At the PBEsol level, NiGe (space group F-43m) shows a calculated density of 6.054 g cm⁻³, an avg. NN distance r_NN of 2.270 Å, a lattice parameter a of 5.243 Å and a closest interatomic contact involving nickel of 2.270 Å.